Calculated properties

G0W0@ωB97X-D3(BJ)//ωB97X-D3(BJ) gives gaseous WF5(NEt2) (name: (diethylamido)pentafluorotungsten) (remark: not checked against measurements) a binding energy of the occupied level numbered 25 from the HOMO, degenerate sets counted once of 25.3 eV, a binding energy of the occupied level numbered 26 from the HOMO, degenerate sets counted once of 28.9 eV, a binding energy of the occupied level numbered 27 from the HOMO, degenerate sets counted once of 35.8 eV and a binding energy of the occupied level numbered 28 from the HOMO, degenerate sets counted once of 36.8 eV.
G0W0@ωB97X-D3(BJ)//ωB97X-D3(BJ) gives gaseous SiCl3(OCH2CF3) (name: trichloro(2,2,2-trifluoroethoxy)silane) (remark: not checked against measurements) a binding energy of the occupied level numbered 25 from the HOMO, degenerate sets counted once of 38.5 eV and a binding energy of the occupied level numbered 26 from the HOMO, degenerate sets counted once of 41.3 eV.
G0W0@ωB97X-D3(BJ)//ωB97X-D3(BJ) predicts that gaseous TaCl4(OAc) (name: (acetato)tetrachlorotantalum) (remark: not checked against measurements) has a binding energy of the occupied level numbered 25 from the HOMO, degenerate sets counted once of 34.7 eV.
G0W0@ωB97X-D3(BJ)//ωB97X-D3(BJ) predicts that gaseous Mn(OH)(hfac) (name: (hexafluoroacetylacetonato)(hydroxo)manganese) (remark: not checked against measurements) has a binding energy of the occupied level numbered 25 from the HOMO, degenerate sets counted once of 17.3 eV, a binding energy of the occupied level numbered 26 from the HOMO, degenerate sets counted once of 17.3 eV, a binding energy of the occupied level numbered 27 from the HOMO, degenerate sets counted once of 17.8 eV, a binding energy of the occupied level numbered 28 from the HOMO, degenerate sets counted once of 18.8 eV, a binding energy of the occupied level numbered 29 from the HOMO, degenerate sets counted once of 18.9 eV and a binding energy of the occupied level numbered 30 from the HOMO, degenerate sets counted once of 18.9 eV.
G0W0@ωB97X-D3(BJ)//ωB97X-D3(BJ) gives gaseous Mo(CO)5(thf) (name: pentacarbonyl(tetrahydrofuran)molybdenum) (remark: not checked against measurements) a binding energy of the occupied level numbered 25 from the HOMO, degenerate sets counted once of 25.9 eV, a binding energy of the occupied level numbered 26 from the HOMO, degenerate sets counted once of 32.9 eV, a binding energy of the occupied level numbered 27 from the HOMO, degenerate sets counted once of 33.1 eV and a binding energy of the occupied level numbered 28 from the HOMO, degenerate sets counted once of 34.2 eV.
G0W0@ωB97X-D3(BJ)//ωB97X-D3(BJ) gives gaseous Ni(MeCp)(allyl) (name: (allyl)(methylcyclopentadienyl)nickel) (remark: not checked against measurements) a binding energy of the occupied level numbered 25 from the HOMO, degenerate sets counted once of 26.8 eV.
G0W0@ωB97X-D3(BJ)//ωB97X-D3(BJ) predicts that gaseous CoCp(vtms) (name: (cyclopentadienyl)(vinyltrimethylsilane)cobalt) (remark: not checked against measurements) has a binding energy of the occupied level numbered 25 from the HOMO, degenerate sets counted once of 13.6 eV, a binding energy of the occupied level numbered 26 from the HOMO, degenerate sets counted once of 14.1 eV, a binding energy of the occupied level numbered 27 from the HOMO, degenerate sets counted once of 14.5 eV, a binding energy of the occupied level numbered 28 from the HOMO, degenerate sets counted once of 14.5 eV, a binding energy of the occupied level numbered 29 from the HOMO, degenerate sets counted once of 15.0 eV and a binding energy of the occupied level numbered 30 from the HOMO, degenerate sets counted once of 15.0 eV.
G0W0@ωB97X-D3(BJ)//ωB97X-D3(BJ) gives gaseous SiMe2(NiPr2) (name: (diisopropylamido)dimethylsilicon) (remark: not checked against measurements) a binding energy of the occupied level numbered 25 from the HOMO, degenerate sets counted once of 27.6 eV.